Computed values

Calculations on SnVF4 [C2/c, #15] with r2SCAN+U yield a second-order elastic constant C44 of 18.6 GPa, a second-order elastic constant C55 of 22.2 GPa, a second-order elastic constant C66 of 26.9 GPa, a second-order elastic constant C15 of 2.0 GPa, a second-order elastic constant C25 of -1.4 GPa and a second-order elastic constant C35 of 3.5 GPa.